{"formula": "B2C2Nb3Ta", "sg": "Cm", "xc": "PBEsol", "remark": "doubtful: the cell and its end members may not have kept one structure", "ΔE_mix vs. Cm TaNb3B4 and Cm TaNb3C4 [meV per atom]": 342.1}
{"formula": "Al2MoPt3", "sg": "P4/mmm", "xc": "PBEsol", "K0 [GPa]": 237}
{"formula": "S4SeZr", "sg": "P2/m", "xc": "rVV10", "K0 [GPa]": 37}
{"formula": "AgAl2CuTi2", "sg": "P-6m2", "xc": "HSE06", "min. optical phonon freq. at Γ (imag. as negative) [cm⁻¹]": 94.21}